DFT results

| Crystal | Symmetry | Functional | Remark | Total magnetic moment per atom [μB per atom] |
|---|---|---|---|---|
| LaPt2Ga5 | Immm, orthorhombic | r2SCAN | - | 0.00 |
| In3AlF6 | Immm, orthorhombic | r2SCAN | - | 0.00 |
| MgRhGe2 | Cmcm | r2SCAN | - | 0.00 |
| TiVO3 | R-3, rhombohedral | HSE06 | - | 0.00 |
| W2Si | Fddd, orthorhombic | PBEsol | - | 0.00 |
| Ag3PS4 | Pmn21 | r2SCAN | - | 0.00 |
| Sc2ZrN3 | Immm, orthorhombic | r2SCAN | - | 0.00 |
| Rb2WO4 (rubidium tungstate) | C2/m, monoclinic | r2SCAN | - | 0.00 |
| MnRh4Sn6 | I-42m, tetragonal | r2SCAN | the magnetic order is undecided | 0.00 |
| Sr2FeAl3O8 | P21, monoclinic | r2SCAN | - | 0.00 |
| Co3Ga2B2 | Cmmm, orthorhombic | r2SCAN | - | 0.33 |
| Sc3Ir2In3 | P-62m | r2SCAN | - | 0.00 |
| Ca2GeO4 (calcium orthogermanate) | Pnma, orthorhombic | r2SCAN | - | 0.00 |
| BaSF | Cmce, orthorhombic | r2SCAN | - | 0.00 |
| MgTiN2 | R-3m, rhombohedral | r2SCANh | - | 0.00 |
| MnCO3 (manganese carbonate) | P2/c, monoclinic | r2SCAN+U | - | 0.00 |
| Sc2Mn3Cu9Sb7 | P-6 | r2SCAN | the magnetic order is undecided | 0.00 |
| BaAs3 | C2/m | optB86b-vdW | - | 0.00 |
| Cr3GeN | P-421m, tetragonal | PBEsol | the magnetic order is undecided | 0.10 |
| cubic Laves phase CaIr2 | - | r2SCAN | - | 0.15 |
| HfFe4As2 | P42/mnm, tetragonal | r2SCAN | - | 1.38 |
| NdCdIn2 | P4/mmm, tetragonal | r2SCAN | 4f moments left out | 0.00 |
| NiSnSb | Pmn21, orthorhombic | r2SCAN | - | 0.00 |
| güggenite (Cu2MgO3) | - | r2SCAN+U+rVV10 | - | 0.00 |
| Mg2Sn2As3P | C2, monoclinic | r2SCAN+rVV10 | - | 0.00 |
| α-TeO2 | P41212 | r2SCAN | - | 0.00 |
| kesterite-type Cu2ZnGeTe4 | - | HSE06+D3 | - | 0.00 |
| Tm6Ni2Hg | Immm | r2SCAN | 4f moments left out | 0.00 |
| Ta5GeB2 | I4/mcm | r2SCAN | - | 0.00 |
| wurtzite-derived Mg2SbN3 | - | r2SCANh | - | 0.00 |
| TiFeSi | P-62m, hexagonal | r2SCAN | - | 0.00 |
| CdSnSb2 | I-42d, tetragonal | r2SCAN | - | 0.00 |